Calculated properties

neutral H atom interacting with a neutral Mo atom in vacuum, lowest electronic state found, relative to the separate atoms
functional: scalar-relativistic Hartree-Fock
remark: not checked against measurements
interaction energy (0.6 Å apart): 64.75 eV
interaction energy (0.7 Å apart): 38.23 eV
interaction energy (0.8 Å apart): 23.19 eV
interaction energy (0.9 Å apart): 14.22 eV
interaction energy (1 Å apart): 8.601 eV
interaction energy (1.1 Å apart): 4.957 eV

neutral Sr atom interacting with a neutral Mo atom in vacuum, lowest electronic state found, relative to the separate atoms
functional: scalar-relativistic r2SCAN
remark: not checked against measurements
interaction energy (1.4 Å apart): 35.07 eV
interaction energy (1.5 Å apart): 22.54 eV
interaction energy (1.6 Å apart): 14.36 eV
interaction energy (1.8 Å apart): 5.814 eV
interaction energy (2 Å apart): 2.810 eV
interaction energy (2.2 Å apart): 1.319 eV